DFT results

PBEsol run on Sn2S2TeSe, freestanding sheet (remark: doubtful) finished: work function φ = 4.95 eV
PBEsol run on hexagonal CrSi2(0001) surface, thickness t = 8.4 Å finished: work function φ = 4.32 eV [experimental value: CrSi2 (P6222): work function = 3.78 eV]
PBE run on NbSSe, Bi at the Nb position in a sheet, dopant: Bi, 14.3% (remark: doubtful) finished: work function φ = 5.97 eV
PBEsol run on L10 FeNi(110) surface (P4/mmm, no. 123), thickness t = 5.2 Å finished: work function φ = 4.78 eV
PBEsol run on Cu, thin (110)-oriented layer, thickness ~8 Å, Pd replacing the outermost Cu atoms finished: work function φ = 4.81 eV
AM05 run on bcc Fe(111) surface, thickness t = 8.9 Å finished: work function φ = 3.55 eV [experimental value: work function = 4.81 eV (bcc, single crystal, (111) face, photoemission)]
r2SCAN run on B2NAs(010) surface (C2/m, no. 12), thickness t = 3.9 Å finished: work function φ = 4.85 eV
LDA run on 4H-Ag(0001) surface (P63/mmc, no. 194), thickness t = 7.1 Å finished: work function φ = 4.84 eV [experimental value: Ag (phase not stated): work function = 4.26 eV (relatively uncertain value, photoemission)]